{"formula": "ScRuMoO6", "sg": "P-421m", "xc": "r²SCAN", "density [g/cm³]": 5.52, "energy above competing phases [meV/atom]": 93, "cohesive energy [eV/atom]": 5.91, "states at Fermi level [per eV per atom]": 0.13}
{"formula": "Pr2Cd3Sb4", "sg": "Cm", "case": "no spin", "xc": "r²SCAN+rVV10", "density [g/cm³]": 6.64, "states at Fermi level [per eV per atom]": 0.088}